Computed values

Compound & Symmetry & Case & Theory & Remark & Electron affinity [eV] \\
\hline
Ge3Si2C & P3m1 & (11-20) surface, 3.7 Å film & PBEsol & - & 4.4 \\
Pt3TeS4Se & - & neutral S monovacancy (VS) (site 2 of 2) in a sheet, 36-atom cell & PBEsol & doubtful & 4.3 \\
W2SeTe3 & P21/m & 2D slab, 1 layer & HSE06 & doubtful & 3.7 \\
LaSbO4(001) surface & C2/c & 4.1 Å film & r2SCAN+D4 & - & 2.8 \\
Tl2TeCl2Br4(110) surface & C2/m & 11.9 Å film & mTASK & - & 3.3 \\
ZrSnSe4 & P21/m & sheet, 1 layer & HSE12s & - & 5.1 \\
TlCNS(010) surface & Pbcm & 10.0 Å film & r2SCAN & - & 3.4 \\
ZnSnSSe & - & Cd atom occupying a Zn lattice site (CdZn) in a sheet, 1 in 9 & PBEsol & doubtful & 4.0 \\
YScCTe & P63mc & (11-20) surface, 5.5 Å film & GAM & - & 3.6 \\
Ga5PAs4(100) surface & I-4m2 & 4.0 Å film & r2SCAN+D3(BJ) & - & 3.6 \\
Ga3BNAs3(010) surface & Cm & 3.7 Å film & HSE06 & - & 3.2 \\
Cu2CaGeSe4(100) surface & I-42m & 15.2 Å film & HSE12s & - & 3.8 \\
At2Br & C2 & 2D slab, 3 layers & rVV10 & - & 5.3 \\
strontium titanium platinum oxide (Sr2TiPtO6) & I4/m & (100) surface plane, 8.2 Å film & r2SCAN & - & 5.3 \\
NaCsPo(100) surface & P4/nmm & 5.4 Å film & HSEsol & - & 1.4 \\
HgRb2GeSe4(001) surface & I-42m & 6.9 Å film & LDA & - & 5.3 \\
ytterbium bromide (YbBr2) & Pnnm & (010) surface plane, 10.2 Å film & PBEsol & 4f levels left out & 2.9 \\
Mg3S2Se(010) surface & Immm & 13.2 Å film & HISS & - & 2.4 \\
intermetallic InGaBi2(110) surface & I-42d & 9.2 Å film & r2SCAN+rVV10 & - & 3.9 \\
scandium thallium sulfide (ScTl5S4) & C2/m & 2D slab, 2 layers & LDA & - & 4.1 \\
Ca2ScOsO6 & P21/c & (010) surface, 11.2 Å film & HISS & not the ground state & 3.5 \\
TiNa2TeO6(11-20) surface & R-3 & 8.1 Å film & r2SCAN+D3(BJ)-ATM & - & 4.7 \\
Hg2ZnO3 & Cmc21 & (100) surface, 10.5 Å film & HISS & - & 4.4 \\
Sn3S4Se2 & R3 & sheet, 1 layer & r2SCAN+D3(BJ) & doubtful & 5.1 \\
InAl2AsSb2 & Imm2 & (010) surface, 6.5 Å film & WC & - & 4.8 \\
Li2O & Pnma & (010) surface, 9.3 Å film & PBEsol & - & 1.2 \\
TiS2I2 & - & 2D slab & r2SCAN+D3(BJ) & - & 5.0 \\
Ba2HgSbBi(100) surface & Cmc21 & 9.8 Å film & HISS & - & 2.7 \\
SnTeS4 & C2/m & 2D slab, 3 layers & r2SCAN+D3(BJ) & - & 5.2 \\
In5As4Sb(100) surface & Imm2 & 6.6 Å film & HISS+SOC & - & 4.3 \\
Tl2HSBr(100) surface & P21/m & 12.0 Å film & LDA & - & 3.3 \\
rubidium gold carbide (RbAuC2) & P4/mmm & (110) surface plane, 15.8 Å film & mBEEF & - & 2.7 \\